Calculated properties

## amorphous SiO2 with 4.1 OH per nm², band of the rock of CH2 bonded to C and N (mixed with the rock of CH3 bonded to C; the lower in wavenumber of 2 such; 3 modes per cell) at the reacting site before the step O-H* + O-Hf(NEtMe)3* → (O)2Hf(NEtMe)2* + HNEtMe (earlier: Hf(NEtMe)4 binds at O-H and loses NEtMe as HNEtMe), 1.5 nm² cell
PBEsol results
remark: not checked against measurements; one small patch, and a learned potential made the glass; rough, from few k-points
IR intensity per cell summed over both in-plane directions: 4.5 km/mol

## H-passivated Si(100)-2×1 surface made up of H–Si–Si–H dimers, band of the bend of CH bonded to two C and Hf (the 5th highest in wavenumber of 6 such; 2 modes per cell) at the reacting site after the step Si-H* + HfCp(NMe2)3 → Si-Hf(C5H5)(NMe2)2* + HNMe2, 1.2 nm² supercell
PBEsol results
remark: not checked against measurements; the product may have lower forms
infrared band strength per cell for out-of-plane polarisation: 0.3 km/mol

## hydroxylated (-111) face of monoclinic-phase HfO2 with singly coordinated OH at 2.3 nm⁻² and bridging OH at 2.3 nm⁻², band of the skeletal bend at S bonded to C and two Hf (mixed with the skeletal bend at Hf bonded to six O and S; skeletal bend at CH2 bonded to C and S; one mode per cell) at the reacting site after the step OH* + EtSH → SEt* + H2O, 1.3 nm² supercell
rev-vdW-DF2 results
remark: not checked against measurements; the product may have lower forms
infrared band strength per cell for out-of-plane polarisation: 0.4 km/mol

## β-Si3N4(0001) (NH2: 6.0 nm⁻², NH: 6.0 nm⁻²), band of the umbrella of CH3 bonded to N (mixed with the antisymmetric deformation of CH3 bonded to Si; 2 modes per cell) at the reacting site after the step N-H* + SiMe2(NMe2)2 → N-SiMe2(NMe2)* + HNMe2, 1.5 nm² supercell
rev-vdW-DF2 results
remark: not checked against measurements; the product may have lower forms
infrared band strength per cell for out-of-plane polarisation: 0.8 km/mol